Calculations on a neutral native F interstitial in Ag3SbF12 in P-1 (32-atom supercell) with r2SCAN+D3(BJ) yield a M_tot per cell of 1 μ_B and a highest spin magnetic moment among all atomic sites of 0.590 μ_B.

Calculations on Sn incorporated on the Bi sublattice in Cs4Au2AsBi in Amm2 (on 1 of 4 sublattice sites) with DFT (r2SCAN) yield a M_tot per cell of 1 μ_B and a highest spin magnetic moment among all atomic sites of 0.193 μ_B.

Calculations on Fe3Nb3SO11 in P1 (far pair) with DFT (PBEsol) (remark: not the ground state) yield a M_tot per cell of 28 μ_B, a highest spin magnetic moment among all atomic sites of 3.774 μ_B and a pair interaction energy (negative = attractive) of 0.071 eV.

With r2SCAN+D4, we obtain for P incorporated on the O sublattice (5-fold site) in LaO2 in C2/m (on 1 of 36 sublattice sites) a M_tot per cell of 1 μ_B and a highest spin magnetic moment among all atomic sites of 0.144 μ_B.

Calculations on Cs substituting for Ba in Ba3GeO5 in P-43m (1 in 12) with MS-PBEl yield a M_tot per cell of 1 μ_B and a highest spin magnetic moment among all atomic sites of 0.396 μ_B.

With DFT (r2SCAN), we obtain for vanadium incorporated on the Cd sublattice in cadmium diarsenide in I4122 (on 1 of 16 sublattice sites) a M_tot per cell of 2.99 μ_B and a highest spin magnetic moment among all atomic sites of 2.612 μ_B.

With PBEsol+SOC, we obtain for a neutral Nb monovacancy in aluminum orthoniobate in F-43m (24-atom supercell) a M_tot per cell of 5 μ_B, a highest spin magnetic moment among all atomic sites of 0.925 μ_B and a largest single-atom μ_orb (magnitude) of 0.031 μ_B.

With HLE17, we obtain for a neutral Pt monovacancy in β-platinic oxide (24-atom supercell) a M_tot per cell of 4 μ_B and a highest spin magnetic moment among all atomic sites of 0.432 μ_B.